compound; space group; system; functional; remark; result
V2TaMnO8(010) surface; Cmmm; top layer 2 O, then MnTaV2O4; DFT-r2SCAN; -; surface energy 0.61 J/m2
Ga2Rh4La3Si2(100) surface; Immm; top layer Ga2Rh4La3Si2, then Ga2Rh4La3Si2; DFT-r2SCAN; -; work function 3.60 eV
ordered Mg0.5Zn0.5Te; P-4m2; substitutional Tb impurity at the Zn site (Tb_Zn); DFT-HSE06; "further charges may be stable; 4f levels left out"; "transition level above valence band (+1/0) 2.50 eV; transition level below conduction band (+1/0) 0.05 eV"
GaZn3AgS5; P1; substitutional N impurity at the S site (N_S), under growth conditions most conducive to the defect, on the 1a site at (0.14, 0.52, 0.61); r2SCAN with HSE06 band edges; further charges may be stable; formation energy with Fermi level in mid gap 2.29 eV
Ca6GeO8(100) surface; Fm-3m; top layer O, then Ca4O2 and, on the other side, top layer Ca2GeO4, then O; DFT-r2SCAN; -; "mean surface energy 0.68 J/m²; filled surface states above valence top 0.42 eV; mean tensile surface stress averaged over directions 1.5 N/m"
SrSnO3 (strontium stannate); Cmcm; Sn antisite on the Sr site (Sn_Sr); DD-RSH-CAM; -; "transition level above valence band (+2/0) 3.24 eV; transition level below conduction band (+2/0) 2.22 eV"
Hg3Er(0001) surface; P6_3/mmc; top layer Hg3Er, then Hg3Er; DFT-r2SCAN; -; work function 3.93 eV
V2PtS6; C2/m; -; r2SCAN+rVV10; -; "states at Fermi level with spin-orbit coupling 0.19 per eV per atom; cohesive energy with spin-orbit coupling 4.55 eV/atom"
RhNiP; P4/nmm; tin dissolved at low concentration; DFT-r2SCAN; "it replaces P; with a chemical potential of -1.65 eV for the replaced atom"; heat of solution from its element 0.41 eV
hawleyite (cadmium sulphide); -; Ta interstitial defect (Ta_i); r2SCAN with HSE06 band edges; further charges may be stable; "unpaired electrons (charge +5) 0.00; unpaired electrons (charge +4) 1; unpaired electrons (charge +2) 1; unpaired electrons (charge +1) 2"
BaSnP2O8; C2/m; interstitial O (O_i); r2SCAN with HSE06 band edges; -; "transition level above valence band (+1/0) 2.16 eV; transition level below conduction band (+1/0) 3.78 eV; transition level above valence band (0/-1) 3.15 eV; transition level below conduction band (0/-1) 2.79 eV; transition level above valence band (-1/-2) 3.33 eV; transition level below conduction band (-1/-2) 2.61 eV"
ordered MgSe0.8S0.2(010) surface; Immm; top layer Mg5Se4S, then Mg5Se4S, from the bulk band edges; DFT-HSE06; -; ionization energy 5.45 eV
Zr2Ni2GaBi; I-42d; (001) surface, ending in half a plane of Ni over Zr, from the bulk band edges; DFT-HSE06; -; ionization energy 4.37 eV
V2Fe3Ge2; R3m; (10-11) surface, ending in half a plane of Ge over Fe, V, Fe, Ge and Fe, from the bulk band edges; DFT-HSE06; -; ionization energy 4.96 eV
Nb2Ba5O10(010) surface; Cmc2_1; top layer half a plane of Ba, then half a plane of Ba and O, from the bulk band edges; DFT-HSE06; -; electron affinity 0.67 eV
stannite ZnCu2SiTe4; -; substitutional P impurity at the Si site (P_Si), at the defect's most favorable μ limit; r2SCAN+rVV10 with HSE06 band edges; -; formation energy with Fermi level in mid gap 1.77 eV